Computed values

According to HSE, lithium replacing silicon (Li_{Si}) in zircon-type ZrSiO₄ has a nearest-neighbor Li-O distance (charge state 0) of 1.76 Å, an off-center displacement of Li (charge state 0) of 1.66 Å, a nearest-neighbor Li-O distance (charge state -3) of 1.80 Å and an off-center displacement of Li (charge state -3) of 0.01 Å. At the rev-vdW-DF2 level, the reaction SiCH3* + H* → CH4* + Si* on Sc/Si-terminated ScSi(010) (axes c < a < b) (remark: not checked against measurements) shows a ΔE of reaction with adsorbates at infinite separation of -0.34 eV. At the r²SCAN+rVV10 level, the ligand transfer F* + AlCl(CH3)2 → Cl* + AlF(CH3)2, which hands Cl to a top Zn atom (originally bonded to 4 F and 1 O; already with 1 Cl in place of as many F) on fluorinated (101̄0) facet of wurtzite-phase ZnO carrying 11.9 F per square nanometre (1.34 nm² cell) (remark: this method missed its lab check on barriers; a higher saddle may lie on the way; a lower path may exist; a more strongly bound state lies off this path; the surface is metastable, as it has a lower form) shows an overall barrier including desorption (largest rise from any state to a later one) of 1.76 eV. At the finite-field PBEsol level, those unreacted Si-H bonds that were held in place (7 per cell) around the step Si-H* + HfCl4 → Si-Cl* + HfHCl3 on Si(100)-(2×1), with one H on each dimer atom (1.2 nm² cell) (remark: not checked against measurements; each bond is taken as a local mode) shows a total integrated IR intensity of their stretching bands before the step (out-of-plane polarization) of 95 km/mol.